DFT (PBEsol) gives w-Al0.75Sc0.25N:(Ti,C) with Ti substituting 8.33% of cations and C substituting 8.33% of anions (stress-free, one quasi-random Al32Sc12Ti4C4N44 cell) a longitudinal acoustic velocity along c (open circuit) of 8.53 km/s.

DFT (PBEsol) gives wurtzite AlN with Li on 2.08% of the cation sites and Ti on 4.17% of the cation sites (stress-free, one quasi-random Al45Ti2LiN48 cell) a longitudinal acoustic velocity along c (open circuit) of 10.35 km/s.

HSE06 hybrid DFT predicts that Ca and Nb co-doped wurtzite GaN (4.17% and 2.08% of cation sites, respectively) (stress-free, one quasi-random Ga45Ca2NbN48 cell) (remark: not checked against measurements) has a longitudinal acoustic velocity along c (open circuit) of 7.82 km/s.

DFT (PBEsol) gives wurtzite ZnO with Si on 2.08% of the cation sites and compensating vacancies on 2.08% of the cation sites (stress-free, one quasi-random Zn46SiO48 cell) (remark: not checked against measurements) a longitudinal acoustic velocity along c (open circuit) of 6.23 km/s.

DFT-LDA gives wurtzite AlN with Sc on 16.7% of the cation sites ((0001) film at +2% biaxial strain, one quasi-random Al40Sc8N48 cell) (remark: not checked against measurements) a longitudinal acoustic velocity along c (open circuit) of 9.21 km/s.

DFT (PBEsol) gives B-doped wurtzite GaN with B on 8.33% of cation sites ((0001) film at -2% biaxial strain, one quasi-random Ga44B4N48 cell) (remark: not checked against measurements) a longitudinal acoustic velocity along c (open circuit) of 8.35 km/s.

r2SCAN meta-GGA predicts that wurtzite AlN with Ge on 6.25% of the cation sites and compensating vacancies on 2.08% of the cation sites (stress-free, one quasi-random Al44Ge3N48 cell) has a longitudinal acoustic velocity along c (open circuit) of 10.69 km/s.

r²SCAN+rVV10 predicts that Dy-doped wurtzite GaN with Dy on 8.33% of cation sites (stress-free, one quasi-random Ga44Dy4N48 cell) (remark: not checked against measurements) has a longitudinal acoustic velocity along c (open circuit) of 7.34 km/s.